monoclinic Sr3Si2As4(001) surface [C2/c, #15], 12.4 Å film | DFT (r2SCAN) | γ_surf 0.46 J/m^2
tetragonal BaLaTi2O5 [P4/mmm, #123], Ca incorporated on the Ba sublattice (Ca_Ba), 1 in 4 | r2SCAN+D3(BJ)+SOC | ΔE_sub 0.54 eV